Calculated properties

We ran r2SCAN meta-GGA on an O atom (bonded to 1 In, 1 Ga and 1 Zn at 1.80 to 2.21 Å) in a-InGaZnO₄ (defect-free, quenched sample 3) (remark: such values missed their lab check; a learned potential made the glass) and found that its C_Q(¹⁷O) is -5.57 MHz and its EFG tensor asymmetry is 0.83.